| formula | space group | case | theory | net spin magnetic moment per cell [μB] | max. atomic spin moment m<sub>s</sub> [μB] |
|---|---|---|---|---|---|
| BeS<sub>2</sub>Zn | P-4m2, No. 115 | P substitutional on S (P<sub>S</sub>), substitution level 1/16 | r2SCAN | 1 | 0.291 |